orthorhombic Mo₂NZr (space group Cmmm), lattice fixed to that of Hf₂ZrN; HSE06; density of states within about 0.2 eV of the Fermi energy 0.781 states/eV per atom; mean Fermi velocity ⟨vF⟩ 3.289 10⁵ m/s
orthorhombic Al₂As₂In₂NP (space group Amm2); PBEsol; volume 21.0 Å³ per atom
HfTi3Pd2 (space group P4mm); PET-OMat-S (machine-learned potential); B0 132 GPa
monoclinic Se₆Sn₂Zr (space group C2/m); HSE06+D3(BJ) (remark: doubtful); calculated Eg 0.54 eV
rutile SnO2 (space group P42/mnm), +2.4% uniaxial strain along [100], other dimensions held; mBJ; calculated smallest valence-to-conduction band gap at the same k-point 2.424 eV [lab value: SnO2 (P42/mnm): band gap 3.6 eV (n-type)]
rhombohedral InSeY₂ (space group R3̄m); PBEsol (remark: without LO-TO splitting); highest-frequency Γ mode without LO–TO splitting 218 cm^-1
trigonal P₂TaV (space group P3̄m1), lattice fixed to that of VWP₂; HSE06 (remark: without LO-TO splitting); highest-frequency Γ mode without LO–TO splitting 457 cm^-1
Ni3PtN (space group Pm-3m); HSE06; volume 10.6 Å³ per atom
normal spinel Mg₂O₄Ti; HSE06; volume 10.5 Å³ per atom
tetragonal Fe₂MnNi (space group I4/mmm), (001) plane strained biaxially by -1%; r²SCAN (remark: doubtful: it relaxed to a cell whose proportions differ from the given one's by over 8%; without LO-TO splitting); highest-frequency Γ mode without LO–TO splitting 304 cm^-1
Sc2GeS4 (space group R-3m); rVV10 (remark: without LO-TO splitting); highest-frequency Γ mode without LO–TO splitting 347 cm^-1
D022 Ni₃V, -0.8% [001] uniaxial strain; r²SCAN (remark: without LO-TO splitting); highest-frequency Γ mode without LO–TO splitting 277 cm^-1